Compound & System & Method & Remark & Shortest bond length Mo-Mo [Å] & Longest bond length Mo-Mo [Å] & Bond length Mo-I (to the adsorbate) [Å] \\
\hline
bare Mo(110) & surface Mo atom (bonded to 10 Mo, and to I of the adsorbate; level with the adsorbate-free surface's top heavy atom; one of 2 alike) beside intact adsorbed HI, coverage 0.89 per nm² & r²SCAN+rVV10 & at best metastable, as a reacted form is lower & 2.68 & 3.16 & 2.84 \\